Computed values

Crystal  System  Method  Remark  Result
amorphous SiN1.333  Ru_i  HSE06  this method failed its lab check in oxides; a learned potential made the glass; often metastable  standard deviation over sites of the +3/+2 transition level above the valence band edge 0.33 eV
amorphous InGaZnO4  Re_Ga  HSE06  this method failed its lab check; a learned potential made the glass; only 2 of 6 sites gave a value  standard deviation over sites of the 0/-1 transition level above the valence band edge 0.06 eV; standard deviation over sites of the +1/-1 transition level above the valence band edge 0.15 eV
amorphous Sc2O3  Cl on O's site  HSE06  this method failed its lab check; a learned potential made the glass; the carrier often lies away from the defect  standard deviation over sites of the +1/0 transition level above the valence band edge 0.12 eV; standard deviation over sites of the 0/-1 transition level above the valence band edge 0.27 eV; standard deviation over sites of the +1/-1 transition level above the valence band edge 0.12 eV
amorphous HfO2  Bi_Hf  HSE06  this method failed its lab check; a learned potential made the glass  standard deviation over sites of the +1/0 transition level above the valence band edge 0.17 eV; standard deviation over sites of the 0/-1 transition level above the valence band edge 0.13 eV; standard deviation over sites of the -1/-2 transition level above the valence band edge 0.36 eV; standard deviation over sites of the +1/-1 transition level above the valence band edge 0.14 eV
amorphous TeO2  Sr_Te  HSE06  this method failed its lab check; a learned potential made the glass; the carrier often lies away from the defect  standard deviation over sites of the 0/-1 transition level above the valence band edge 0.30 eV; standard deviation over sites of the -1/-2 transition level above the valence band edge 0.10 eV; standard deviation over sites of the 0/-2 transition level above the valence band edge 0.18 eV
amorphous La2O3  Se_O  HSE06  this method failed its lab check; a learned potential made the glass  standard deviation over sites of the +2/+1 transition level above the valence band edge 0.12 eV; standard deviation over sites of the +1/0 transition level above the valence band edge 0.08 eV; standard deviation over sites of the +2/0 transition level above the valence band edge 0.10 eV
amorphous Si4N2O5  Mo_Si  HSE06  this method failed its lab check in oxides; a learned potential made the glass; HSE06 spreads holes too much in silica  standard deviation over sites of the +1/0 transition level above the valence band edge 0.47 eV; standard deviation over sites of the 0/-1 transition level above the valence band edge 0.28 eV
amorphous Zr2Al2O7  interstitial Li  HSE06  this method failed its lab check; a learned potential made the glass; the carrier often lies away from the defect  standard deviation over sites of the +1/0 transition level above the valence band edge 0.22 eV
amorphous Al2O3  Ba on Al's site  HSE06  this method failed its lab check; a learned potential made the glass; the carrier often lies away from the defect  standard deviation over sites of the 0/-1 transition level above the valence band edge 0.14 eV
amorphous Hf2Si2N2O5  B_Si  HSE06  this method failed its lab check in oxides; a learned potential made the glass  standard deviation over sites of the 0/-1 transition level above the valence band edge 0.32 eV
amorphous AlN  V_N  HSE06  this method failed its lab check in oxides; a learned potential made the glass  standard deviation over sites of the +3/+2 transition level above the valence band edge 0.57 eV; standard deviation over sites of the +2/+1 transition level above the valence band edge 0.54 eV; standard deviation over sites of the +1/0 transition level above the valence band edge 0.37 eV; standard deviation over sites of the 0/-1 transition level above the valence band edge 0.25 eV; standard deviation over sites of the +3/+1 transition level above the valence band edge 0.52 eV
amorphous Ga2O3  Nb_Ga  HSE06  this method failed its lab check; a learned potential made the glass; often metastable  standard deviation over sites of the +1/0 transition level above the valence band edge 0.41 eV; standard deviation over sites of the 0/-1 transition level above the valence band edge 0.24 eV; standard deviation over sites of the +1/-1 transition level above the valence band edge 0.21 eV